According to DFT (r2SCAN), In$_{6}$Ga$_{2}$Sn (C2/m, #12) has a mean Bader charge (In) of 0.07 e, a mean Bader charge (Ga) of -0.16 e and a mean Bader charge (Sn) of -0.08 e.